formula, case, theory, remark, segregation energy relative to a substitutional site in bulk Mo (negative = favorable segregation) [eV]
Zr at the bcc Mo Σ17 (530)[001] symmetric tilt grain boundary, "solute on the Mo site 1.9 Å away from the interface plane, boundary area of 0.87 nm² per solute atom", r²SCAN, this method missed its lab check, -0.48